DFT results

According to DFT-r2SCAN, interstitial H in Ta in Im-3m (most stable site, H next to 4 Ta) has a q_Bader(H) of -0.70 e and a hydrogen atomic volume V from Bader partitioning of 4.3 Å^3. According to DFT-PBEsol, cleavage through a sheet of interstitial H in the (0001) plane of Co in P63/mmc (38.25 H per nm² or 2 per primitive cell of the plane, neutral cell, cut between atomic planes 1.98 Å apart, with H in the crystal before cleaving) has a q_Bader(H) of -0.24 e, a minimum H-Co distance of 1.79 Å, a magnetic moment on the H atom of 0.01 μB and a dilation normal to the plane of the sheet of 0.40 Å. According to DFT-r2SCAN, H_O (one H on an O site) in amorphous In-Ga-Zn oxide with In:Ga:Zn = 1:4:1 (Ga-bound H in charge state 0, bond length 1.57 Å, min. H···O separation 2.39 Å) (remark: a learned potential made the glass) has a Bader atomic charge of H of -0.46 e. At the DFT-r2SCAN level, H_O (one H on an O site) in amorphous In-Ga-Zn oxide with In:Ga:Zn = 2:3:1 (one H–Zn bond (1.72 Å) and one H–In bond (1.93 Å), first O neighbour of H at 2.43 Å, defect in the 0 charge state) (remark: a learned potential made the glass) shows a Bader atomic charge of H of -0.44 e. At the DFT-r2SCAN level, an O vacancy holding one H in amorphous In-Ga oxide (In:Ga = 1:1) (charge: 0, H–Ga bonds: 1.61 Å and 2.00 Å, nearest O to H: 2.53 Å) (remark: a learned potential made the glass) shows a Bader atomic charge of H of -0.48 e. According to rev-vdW-DF2, the transition state for diffusion of H into the Mo(110) surface (the most weakly bound atom of an adsorbed layer of 10.7 H atoms/nm² (6 per cell), with the others left on the surface, between its most stable site on the surface and that up to 2.15 Å deep) (remark: the saddle leads to a state with another adatom moved) has a Bader net atomic charge Q(H) of -0.47 e. According to DFT-r2SCAN, H_i in a-Ga-Zn-O (Ga:Zn = 1:5) (charge: 0, H–Zn bonds: 1.82 Å and 1.84 Å, nearest O to H: 2.49 Å) (remark: a learned potential made the glass) has a Bader atomic charge of H of -0.23 e. According to DFT-r2SCAN, (0001) intrinsic stacking fault of type I1 with an H interstitial in hexagonal GaN (gallium mononitride) in P6_3mc, No. 186 (in the q = +1 charge state) has a net atomic charge of H from Bader analysis, lowest-energy site in the fault of 0.25 e, a d_NN(H), lowest-energy fault site of 1.008 Å, a Bader charge of H far from the fault of 0.24 e and a d_NN(H) far from the fault of 1.008 Å. According to DFT-r2SCAN, an extra H atom in amorphous Pd78Cu6Si16 (in one cell, at the most stable site, with nearby atoms Pd 1.80, Pd 1.84, Pd 1.92, Pd 1.99 Å away) (remark: a learned potential made the glass) has a Bader atomic charge q(H) of -0.07 e, an approximate V̄_H per atom of 2.6 Å^3 and a maximum host-atom displacement d_max (found for palladium) of 0.05 Å. At the DFT-r2SCAN level, H trapped at a vacancy of Ru in RuO2 in P42/mnm (H next to 1 O) (remark: run without spin, though r2SCAN would give the crystal moments) shows a q_Bader(H) of 0.68 e and a hydrogen atomic volume V from Bader partitioning of 2.0 Å^3. According to DFT-r2SCAN, interstitial H in amorphous In-Ga-Zn oxide (In:Ga:Zn = 1:3:2) (charge 0, with H bonded to Zn at 1.85 Å, and 2.33 Å from the nearest O) (remark: a learned potential made the glass) has a Bader atomic charge of H of -0.09 e. At the DFT-r2SCAN level, interstitial hydrogen in low-density amorphous InGaZnO4 (5.53 g/cm³) (one H–Zn bond (1.79 Å) and one H–In bond (2.43 Å), first O neighbour of H at 2.14 Å, defect in the 0 charge state) (remark: a learned potential made the glass) shows a Bader atomic charge of H of -0.12 e. At the DFT-r2SCAN level, an O vacancy holding one H in amorphous Sn-Zn oxide (Sn:Zn = 1:2) (charge 0, with H bonded to Zn at 1.67 Å, Zn at 1.81 Å, and 2.54 Å from the nearest O) (remark: a learned potential made the glass) shows a Bader atomic charge of H of -0.46 e. At the DFT-r2SCAN level, cleavage fracture along a (110) sheet of H_i defects in cubic InP (indium monophosphide) in F-43m, No. 216 (4.05 H/nm² (1 per primitive surface cell), charge-neutral cell, cleaved across a 2.09 Å interlayer spacing, both sides terminated by In and P, H on the relaxed cleaved surface) shows a q_Bader(H) of -0.44 e, a minimum H-P distance of 1.416 Å, a height h_H above the highest host surface atom of 0.87 Å and a magnetic moment on the H atom of 0.00 μB. According to DFT-r2SCAN, interstitial H in a non-crystalline In-Ga-Zn mixed oxide (In:Ga:Zn = 1:1:4 by moles of metal) (charge: 0, H–Zn bonds: 1.83 Å and 2.09 Å, nearest O to H: 2.21 Å) (remark: a learned potential made the glass) has a Bader atomic charge of H of -0.14 e. At the DFT-r2SCAN level, cleavage through a sheet of interstitial H in the (111) plane of Cu in Fm-3m (9.04 H per nm² or 1 per 2 primitive cells of the plane, neutral cell, cut between atomic planes 2.06 Å apart, with H on the relaxed surface after cleaving) shows a q_Bader(H) of -0.28 e, a minimum H-Cu distance of 1.694 Å and a height h_H above the highest host surface atom of 0.85 Å.